{"compound": "the reaction C2H5* → C2H4* + H* on Mo/Si-terminated tetragonal MoSi2(110)", "method": "rev-vdW-DF2", "transition-state C–H bond length for the bond being broken [angstrom]": 2.05, "rigid-slab imaginary frequency at the first-order saddle point, given as a positive number [cm^-1]": 76, "total net Bader charge of the adsorbed species in the TS geometry [e]": -0.71, "zero-point energy correction to the forward activation energy [eV]": -0.10}
{"compound": "antiparallel bilayer of CdI2-type ZnBr2 on HfSe2 with its upper layer shifted 1/6 of the cell's long diagonal from AbC CbA stacking", "system": "sites lettered from the bottom, anions upper-case, strained to a shared lattice, AbC AcB at 1/3", "method": "r²SCAN+rVV10", "remark": "not checked against measurements", "stacking energy ΔE_stack relative to the AbC AcB registry [meV per unit cell]": 40.24, "van der Waals gap (distance between facing atomic planes) [angstrom]": 3.558, "ΔV (top vacuum − bottom vacuum) [mV]": 94.7}
{"compound": "scandium trialuminide (Al3Sc)", "space_group": "Pm-3m, #221", "system": "L12 phase, uniaxially strained perpendicular to the (110) planes, in-plane lattice constrained", "method": "r2SCAN", "remark": "past the first instability in r2SCAN", "minimum eigenvalue of the acoustic tensor at 24% tensile strain [GPa]": 5.4, "minimum eigenvalue of the acoustic tensor at 27% tensile strain [GPa]": 5.0, "minimum eigenvalue of the acoustic tensor at 30% tensile strain [GPa]": 3.5}
{"compound": "amorphous In-Ga-Zn oxide (In:Ga:Zn = 3:1:1)", "system": "In atom (bonded to 5 O; to 6 O without the defect; 2.65 Å from the defect) at an O vacancy (charge +2; the missing O was bonded to 4 In; nearest metals In at 2.2 Å, In at 2.5 Å, In at 2.6 Å, In at 2.7 Å and In at 3.1 Å)", "method": "r2SCAN", "remark": "not checked against measurements; a learned potential made the glass; without the cell's charged background, about 0.2 eV higher per unit of positive charge; with the core hole its sign may differ", "initial-state In 1s core-level binding energy shift relative to the In average in the defect-free film [eV]": 0.28, "initial-state contribution to the In 1s binding energy shift, referenced to the same atom with no defect present [eV]": 0.04}
{"compound": "elemental silicon (Si)", "system": "Cl at an interstitial site, charge 0, spin 1/2, about C2 symmetry, nucleus: Si with 4 Si at 2.35 to 2.36 Å, 3.25 Å from the atom with the most spin, mean of 2 alike", "method": "r²SCAN on HSE06 geometries", "remark": "the cell is far too small for this state; sensitive to the k-mesh; the isotropic part lacks core polarization", "isotropic hyperfine constant a(²⁹Si) [MHz]": -17.6, "silicon-29 dipolar hyperfine coupling constant (A∥ − A_iso)/2 [MHz]": 0.56}
{"compound": "wurtzite ZnS doped with 8.33% Cd on the cation sites", "system": "stress-free, Zn44Cd4S48 SQS supercell, one configuration, monodomain", "method": "HSE06", "remark": "not checked against measurements", "piezoelectric strain coefficient d33 [pm/V]": 2.2, "piezoelectric strain coefficient d31 [pm/V]": -1.3, "piezoelectric strain coefficient d15 [pm/V]": -3.7, "substrate-clamped piezoelectric response d33,f along c [pm/V]": 1.32}
{"compound": "6-atom Rh cluster on hydroxylated monoclinic HfO2(-111), with 2.3 terminal OH and 2.3 bridging OH per nm²", "system": "lowest total energy among the structures sampled, no cluster-surface reaction", "method": "PBEsol", "remark": "the same calculation in r2SCAN+rVV10 missed its lab check; a cluster reacted with the surface in this method", "energy per atom relative to the bulk metal [eV]": 2.18, "average binding energy per atom of the supported cluster, free-atom reference (positive = bound) [eV]": 4.50}
{"compound": "bare RuAl(110)", "system": "ordered monolayer of the alcohol C18H38O (R-OH → RO* + ½ H2, R = octadecyl), 3.99 molecules per nm², 1 per cell", "method": "BEEF-vdW on rev-vdW-DF2 geometries", "remark": "this kind of calculation missed its lab check; r2SCAN+rVV10's magnetism here may be an artefact; such changes were mostly too negative", "work function shift relative to the uncoated surface [eV]": -1.86}
{"compound": "amorphous In-Ga-Zn oxide (In:Ga:Zn = 1:4:1)", "system": "Zn atom (bonded to 4 O; 3.73 Å from the defect) at an O vacancy (charge 0; the missing O was bonded to 3 Ga; nearest metals Ga at 1.2 Å, Ga at 1.7 Å, Ga at 3.0 Å, Zn at 3.1 Å and Ga at 3.5 Å)", "method": "HSE06 on r²SCAN geometries", "remark": "such values missed their lab check; a learned potential made the glass", "zinc-67 quadrupolar coupling C_Q [MHz]": 19.2}
{"compound": "SF6 adsorption complex on clean Al(111)", "system": "intact molecule, surface coverage 0.91 nm^-2", "method": "r²SCAN+rVV10", "remark": "at best metastable, as a reacted form is lower in r2SCAN+rVV10", "closest nonbonded contact between adsorbate F and surface Al [angstrom]": 3.53, "largest change in sulfur-fluorine bond length on adsorption [angstrom]": 0.004}
{"compound": "the gas-phase ion-pair formation e⁻ + TeCl(NEt2) → TeCl⁻ + NEt2⁺ (rearranged) + e⁻", "method": "ωB97M-V//ωB97X-D3(BJ)", "remark": "not checked against measurements", "reaction threshold energy from thermochemistry at 0 K [eV]": 4.70}
{"compound": "amorphous In-Ga-Zn oxide (In:Ga:Zn = 2:1:2)", "system": "O atom (bonded to 2 In and 1 Ga; 3.26 Å from the defect) at interstitial H (charge -1; as a hydroxyl; nearest metals In at 2.6 Å, In at 2.7 Å, Ga at 2.7 Å, In at 2.8 Å and In at 3.0 Å)", "method": "r2SCAN", "remark": "such values missed their lab check; a learned potential made the glass; it may ionize in a larger cell; metals trap two of the electrons, and in HSE06 such forms are almost never as stable as charge +1; includes a lasting rearrangement of the glass", "C_Q (e²qQ/h) of ¹⁷O [MHz]": 4.53, "electric field gradient asymmetry parameter": 0.17}